Simulation summary

With r²SCAN+rVV10, we obtain for a gain peak (mostly the symmetric C-H stretch of CH3 bonded to C) in the infrared difference spectrum (after less before, reacting groups only, field normal to the surface, 20 cm-1 line width) of the step ZnEt2 → ZnEt* + Et* on Ru(0001) with a (2×2) O adlayer at quarter-monolayer coverage in hcp hollows (cell covering 1.0 square nanometres) (remark: such values missed their lab check in r2SCAN+rVV10; the product may have lower forms) a harmonic vibrational frequency of 2990 cm^-1.
With transition-state theory on rev-vdW-DF2//r²SCAN+rVV10, we obtain for the etch step (*N)SnF3 + HCl(g) → *NH + SnClF3(g) (HCl breaking the last Sn-N back bond; once the site has reacted with 2 HF; Sn in place of the reacting Si atom; the site also has a dative bond to *NH; the site also has a dative bond to *NH2) on β-phase Si$_{3}$N$_{4}$ (0001) surface functionalized with NH$_{2}$ at 6.0 groups/nm² and NH at 6.0 groups/nm² (computational cell spanning 1.50 nm² in the surface plane) (remark: r2SCAN+rVV10 missed its lab check on barriers; a higher saddle may lie on the way; a proton is already shared or passed in the adsorbed state; the products lie above the transition state; the saddle covers only a later part of the step) a common logarithm of the rate coefficient in s⁻¹ for crossing the barrier from the adsorbed state at 25 °C of -7.0, a common logarithm of the rate coefficient in s⁻¹ for crossing the barrier from the adsorbed state at 250 °C of 1.5 and a common logarithm of the rate coefficient in s⁻¹ for crossing the barrier from the adsorbed state at 600 °C of 6.1.
With HSE06 (relaxed in HSE06), we obtain for interstitial O in non-crystalline In-Zn oxide of metal ratio In:Zn = 1:3 (per-site values, averaged) (remark: a learned potential made the glass; not checked against measurements; it may sooner change its charge at most sites; a lower hop is often missed) a lowest single-hop barrier (charge 0, the O-O bond passes to another pair of O) of 1.45 eV.
With r²SCAN+rVV10, we obtain for a surface Al atom (bonded to 3 O, and to S of the adsorbate; 0.4 Å above the adsorbate-free surface's top heavy atom) beside adsorbed atomic S on bare α-Al2O3(0001) (coverage 0.73 per nm²) a smallest bonded Al–O distance of 1.70 Å, a longest Al-O bond distance of 1.84 Å and a bond length between surface Al and adsorbate S of 2.20 Å.
Calculations on the H-terminated Si(110) surface, one H atop each top Si atom, after I substitution of 4.8 H nm⁻² (simulation cell with a 1.25 nm² cross-section parallel to the surface) with r²SCAN+rVV10 yield a ⟨q$_{Bader}$⟩, added I, CN_Si = 1 of -0.52 e and an average I–Si distance for added I with 1 bonded Si neighbours of 2.473 Å.
Calculations on the (Ti$_\text{Hf}$ + Ga$_\text{Hf}$) complex in hafnium zirconium oxide HfZrO$_{4}$ [Pc, monoclinic] (polar orthorhombic phase, Hf and Zr in alternate (001) planes, charge 0, spin 1/2, about C1 symmetry, nucleus: Zr with 7 O at 2.03 to 2.25 Å, 2.18 Å from the atom with the most spin) with DFT-HSE06 (remark: hardly checked against measurements for such a metal; a lower, rearranged state exists; the isotropic part is numerically unsure by about 3 MHz; the isotropic part lacks core polarization) yield an isotropic hyperfine parameter a for zirconium-91 of 5.61 MHz.
Calculations on the (Zn$_\text{In}$ + Ge$_\text{In}$) complex in bixbyite In$_{2}$O$_{3}$ [Ia$\bar{3}$, cubic] (charge +1, spin 1/2, on the In site with 6 O at a mean 2.18 Å and the In site with 6 O at a mean 2.19 Å, about C1 symmetry, nucleus: Ge with 6 O at 1.89 to 1.98 Å, part of the defect, 5.23 Å from the atom with the most spin) with DFT-HSE06 (remark: a lower, rearranged state exists; the sign means little, as η is near 1) yield an e²qQ/h of ⁷³Ge of -12.9 MHz and an asymmetry of the EFG tensor of 0.95.
With HSE06 on r²SCAN geometries, we obtain for an O atom (bonded to 3 Ga; 3.57 Å from the defect) at interstitial H (charge +1; as a hydroxyl; nearest metals Ga at 2.3 Å, Ga at 2.4 Å, Ga at 2.6 Å, Zn at 2.6 Å and Ga at 3.1 Å) in a-Ga-Zn-O (cation ratio Ga:Zn = 5:1) (remark: such values missed their lab check; a learned potential made the glass) a ¹⁷O C_Q of 6.21 MHz.